Relaxed structures from a DFT study of Re on Pt's site at the coherent twin boundary on (111) in Pt (Fm-3m)

They can include metastable forms and reference structures, such as a clean host or a free molecule. Learned potentials proposed many of the starting structures, and made any amorphous part.

A guest at one site (Pt191Re), relaxed in r2SCAN:
192
Lattice="8.3613 -4.8274 0 0 9.6548 0 0 0 36.4897" pbc="T T T"
Pt 5.542 -3.199 2.246
Pt 1.367 -0.789 2.189
Pt 4.164 -0.786 2.232
Pt 6.96 -0.829 2.232
Pt 0 1.578 2.189
Pt 2.82 1.628 2.246
Pt 5.599 1.614 2.232
Pt 1.401 3.999 2.232
Pt 4.198 4.041 2.232
Pt 6.994 4.038 2.189
Pt 0 6.399 2.246
Pt 2.762 6.442 2.232
Pt 6.963 -4.02 4.486
Pt 2.774 -1.602 4.497
Pt 5.56 -1.604 4.517
Pt 1.398 0.807 4.486
Pt 4.192 0.815 4.517
Pt 6.971 0.789 4.517
Pt 0 3.203 4.497
Pt 2.802 3.223 4.517
Pt 5.587 3.226 4.497
Pt 1.391 5.617 4.517
Pt 4.169 5.642 4.517
Pt 0 8.041 4.486
Pt 4.182 -2.414 6.792
Pt 6.969 -2.415 6.774
Pt 0 0 6.761
Pt 2.786 -0.001 6.774
Pt 5.574 0 6.788
Pt 1.392 2.413 6.774
Pt 4.18 2.413 6.792
Pt 6.968 2.415 6.774
Pt 0 4.828 6.792
Pt 2.787 4.827 6.788
Pt 5.576 4.827 6.774
Pt 1.393 7.243 6.774
Pt 5.579 -3.221 9.084
Pt 1.394 -0.805 9.075
Pt 4.182 -0.807 9.086
Pt 6.969 -0.802 9.086
Pt 0 1.609 9.075
Pt 2.783 1.607 9.084
Pt 5.572 1.609 9.086
Pt 1.392 4.025 9.086
Pt 4.179 4.021 9.086
Pt 6.968 4.023 9.075
Pt 0 6.442 9.084
Pt 2.79 6.436 9.086
Pt 4.181 -2.414 11.387
Pt 6.969 -2.414 11.383
Pt 0 0 11.379
Pt 2.786 0 11.383
Pt 5.574 0 11.387
Pt 1.393 2.413 11.383
Pt 4.18 2.413 11.387
Pt 6.968 2.415 11.383
Pt 0 4.828 11.387
Pt 2.787 4.827 11.387
Pt 5.575 4.827 11.383
Pt 1.393 7.242 11.383
Pt 6.968 -4.023 13.655
Pt 2.786 -1.609 13.656
Pt 5.574 -1.609 13.657
Pt 1.393 0.804 13.655
Pt 4.18 0.805 13.657
Pt 6.968 0.805 13.657
Pt 0 3.217 13.656
Pt 2.787 3.218 13.657
Pt 5.575 3.219 13.656
Pt 1.393 5.632 13.657
Pt 4.181 5.632 13.657
Pt 0 8.046 13.655
Pt 5.574 -3.218 15.931
Pt 1.393 -0.804 15.931
Pt 4.181 -0.805 15.931
Pt 6.968 -0.805 15.931
Pt 0 1.609 15.931
Pt 2.787 1.609 15.931
Pt 5.574 1.609 15.931
Pt 1.393 4.023 15.931
Pt 4.181 4.023 15.931
Pt 6.968 4.023 15.931
Pt 0 6.437 15.931
Pt 2.787 6.437 15.931
Pt 4.181 -2.414 18.208
Pt 6.968 -2.414 18.208
Pt 0 0 18.208
Pt 2.787 0 18.208
Pt 5.574 0 18.208
Pt 1.393 2.414 18.208
Pt 4.181 2.414 18.208
Pt 6.968 2.414 18.208
Pt 0 4.827 18.208
Pt 2.787 4.827 18.208
Pt 5.574 4.827 18.208
Pt 1.393 7.241 18.208
Pt 6.968 -4.023 20.485
Pt 2.787 -1.609 20.484
Pt 5.574 -1.609 20.484
Pt 1.393 0.804 20.485
Pt 4.181 0.805 20.484
Pt 6.968 0.805 20.484
Pt 0 3.218 20.484
Pt 2.787 3.218 20.484
Pt 5.574 3.218 20.484
Pt 1.393 5.632 20.484
Pt 4.181 5.632 20.484
Pt 0 8.046 20.485
Pt 5.575 -3.219 22.759
Pt 1.393 -0.804 22.761
Pt 4.18 -0.805 22.758
Pt 6.968 -0.805 22.758
Pt 0 1.609 22.761
Pt 2.786 1.609 22.759
Pt 5.574 1.609 22.758
Pt 1.393 4.022 22.758
Pt 4.181 4.023 22.758
Pt 6.968 4.023 22.761
Pt 0 6.437 22.759
Pt 2.787 6.437 22.758
Pt 4.18 -2.413 25.029
Pt 6.968 -2.415 25.032
Pt 0 0 25.036
Pt 2.786 0 25.032
Pt 5.574 0 25.028
Pt 1.393 2.413 25.032
Pt 4.181 2.414 25.029
Pt 6.969 2.414 25.032
Pt 0 4.827 25.029
Pt 2.787 4.827 25.028
Pt 5.575 4.828 25.032
Pt 1.393 7.242 25.032
Pt 6.968 -4.023 27.34
Pt 2.783 -1.607 27.331
Pt 5.572 -1.609 27.33
Pt 1.394 0.805 27.34
Pt 4.182 0.807 27.33
Pt 6.969 0.802 27.33
Pt 0 3.213 27.331
Pt 2.79 3.218 27.33
Pt 5.579 3.221 27.331
Pt 1.392 5.63 27.33
Pt 4.179 5.634 27.33
Pt 0 8.046 27.34
Pt 4.18 -2.413 29.623
Pt 6.968 -2.415 29.641
Pt 2.786 0.001 29.641
Pt 5.574 0 29.627
Pt 1.393 2.412 29.641
Pt 4.182 2.414 29.623
Pt 6.969 2.415 29.641
Pt 0 4.826 29.623
Pt 2.787 4.827 29.627
Pt 5.576 4.828 29.641
Pt 1.392 7.242 29.641
Pt 0 0 29.654
Pt 5.587 -3.226 31.918
Pt 1.398 -0.807 31.929
Pt 4.192 -0.815 31.899
Pt 6.971 -0.789 31.899
Pt 0 1.614 31.929
Pt 2.774 1.602 31.918
Pt 5.56 1.604 31.899
Pt 1.391 4.038 31.899
Pt 4.169 4.013 31.899
Pt 6.963 4.02 31.929
Pt 2.802 6.431 31.899
Pt 0 6.451 31.918
Pt 6.994 -4.038 34.226
Pt 2.82 -1.628 34.17
Pt 5.599 -1.614 34.184
Pt 1.367 0.789 34.226
Pt 4.164 0.786 34.184
Pt 6.96 0.829 34.184
Pt 2.762 3.213 34.184
Pt 5.542 3.199 34.17
Pt 0 3.256 34.17
Pt 4.198 5.613 34.184
Pt 1.401 5.656 34.184
Pt 0 8.077 34.226
Pt 6.99 -2.452 36.453
Pt 4.181 -2.414 36.453
Re 0 0 36.453
Pt 2.743 0 36.453
Pt 5.574 0 36.453
Pt 1.371 2.375 36.453
Pt 4.181 2.414 36.453
Pt 6.99 2.452 36.453
Pt 0 4.827 36.453
Pt 2.787 4.827 36.453
Pt 5.619 4.827 36.453
Pt 1.371 7.279 36.453
